Simulation summary

Crystal & Space group & Case & Functional & Result & lab value \\
\hline
Ca5Fe2(CO3)8 & P1 & - & DFT-r2SCAN & volumetric mass density 2.90 g/cm³; E_hull (compound itself excluded from the hull) 30 meV per atom; cohesive energy 5.88 eV atom⁻¹ & - \\
La2FeRhTe6 & P-1 & - & r2SCAN+rVV10 & maximum local magnetic moment 3.13 μ_B; saturation magnetisation μ_0M_s 0.00 T; absolute DOS spin polarization at EF 0.00 %; lowest energy among non-FM spin configurations, referenced to FM -94 meV per magnetic atom & - \\
AlWO4 & P21/m & - & r2SCAN+U & volumetric mass density 6.57 g/cm³ & AlWO4 (C2/m): density 7.69 g/cm³ (single crystal) \\
Lu3O4 & P-1 & - & DFT-r2SCAN & volumetric mass density 9.25 g/cm³; E_hull (compound itself excluded from the hull) 82 meV per atom; cohesive energy 7.07 eV atom⁻¹ & - \\
ordered BaGe0.5Si0.5P2 & Cmc2_1 & - & DFT-r2SCAN & theoretical lowest direct bandgap 0.68 eV & - \\
Ga4Ge3 & Pm & - & DFT-r2SCAN & magnetic moment per atom 0.00 μB/atom & - \\
Na7In2IO10 & C2/m & - & DFT-r2SCAN & mean atomic volume 12.4 Å^3/atom & - \\
Nb3MnP4 & Amm2 & - & r2SCAN+rVV10 & formation energy per atom -0.90 eV atom⁻¹ & - \\
Y2VMoO6 & P2_1/c & - & r2SCAN+U & magnetic moment per atom 0.10 μB/atom & - \\
Mn2VGe & Fm-3m & - & DFT-r2SCAN & volumetric mass density 6.98 g/cm³; E_hull (compound itself excluded from the hull) 19 meV per atom; cohesive energy 4.00 eV atom⁻¹; DOS at EF 0.25 per eV per atom & - \\
MgFeGa & Cmcm & - & DFT-r2SCAN & mean atomic volume 15.4 Å^3/atom & - \\
MnFe3Al8 & C222 & - & DFT-r2SCAN & mean atomic volume 13.4 Å^3/atom & - \\
HfZr3Pd & I4mm & - & DFT-r2SCAN & mean atomic volume 21.1 Å^3/atom & - \\
(0 1 0) CsIBr2 surface & Pnma & - & r2SCAN+rVV10 & ionization potential 6.04 eV & - \\
hexagonal Pd2Ge & P-62m & - & DFT-r2SCAN & magnetic moment per atom 0.00 μB/atom & - \\
SrY3Pd4Bi5 & P-4m2 & no spin & DFT-r2SCAN & formation energy per atom -0.86 eV atom⁻¹ & - \\
VIrBe2 & Fm-3m & - & DFT-r2SCAN & volumetric mass density 9.88 g/cm³; cohesive energy 5.25 eV atom⁻¹; DOS at EF 0.857 per eV per atom & - \\
CaBiFeO4 & P2_1/c & - & r2SCAN+U & mean atomic volume 15.4 Å^3/atom & - \\
Li2Pd5Te & I4/mmm & - & r2SCAN+DMFT at 600 K with a fixed double counting & smaller of the magnetic-ion shares of the valence and conduction band edge states in DMFT, taken as 0 when no gap exists or a wide band sets it 0.00 % & - \\
ReB2-type MnB2 & P6_3/mmc & - & DFT-r2SCAN & maximum local magnetic moment 0.60 μ_B; saturation magnetisation μ_0M_s 0.00 T; absolute DOS spin polarization at EF 0.00 %; lowest energy among non-FM spin configurations, referenced to FM -10.7 meV per magnetic atom & MnB2 (P6/mmm): ordered moment 2.6 μB (for Mn, 77 K), saturation moment per atom 0.19 μB (per Mn atom, corrected for Mn3B4 impurity) \\
CaMnBi2 & P4/nmm & - & DFT-r2SCAN & magnetic moment per atom 0.00 μB/atom & - \\
MgNiTi4N6 & C2/m & - & DFT-r2SCAN & bulk elastic modulus 229 GPa & - \\
Ni2TaSi & P6_3mc & - & DFT-r2SCAN & formation energy per atom -0.55 eV atom⁻¹ & - \\
Ba2AgTaO5 & Cmcm & - & DFT-r2SCAN & mean atomic volume 15.9 Å^3/atom & - \\